crystal	case	theory	result
w-AlN:Sc with Sc at 50% of cation sites	(0001) film at 0% biaxial strain, one quasi-random Al24Sc24N48 cell	r2SCAN+rVV10	ECN of Al 3.9; average bond length of Al 1.914 angstrom; ECN of Sc 4.1; average bond length of Sc 2.097 angstrom; ECN of N 3.8; average bond length of N 1.985 angstrom
lutetium-doped zinc blende Al0.75Sc0.25N, 12.5 at.% on the cation sublattice	stress-free, one quasi-random Al30Sc12Lu6N48 cell	r2SCAN+rVV10	ECN of Al 4.0; average bond length of Al 1.917 angstrom; ECN of Sc 4.0; average bond length of Sc 2.077 angstrom; ECN of Lu 4.0; average bond length of Lu 2.154 angstrom